Calculated properties

1. Ag3Al8Y3 (C2/m, No. 12), Ge_Al defect (5-fold site), site fraction 1/16: PBEsol average DOS within approximately ±0.4 eV of the Fermi level 0.380 states/eV per atom
2. Al4C3NTi8 (P2/m, No. 10), N_i^{×} defect, supercell size: 32 atoms: r2SCAN average DOS within approximately ±0.4 eV of the Fermi level 0.372 states/eV per atom
3. Hf2Pd (Fd-3m, No. 227): optB86b-vdW average DOS within approximately ±0.4 eV of the Fermi level 1.083 states/eV per atom
4. AuMn2Zr3 (P4/mmm, No. 123), V_Zr^{×} defect (14-fold site), supercell size: 24 atoms: HSE06 average DOS within approximately ±0.4 eV of the Fermi level 0.696 states/eV per atom, spin polarization ratio near the Fermi energy -27.28 %, net spin magnetic moment per cell 21.69 μB, maximum local spin moment 3.875 μB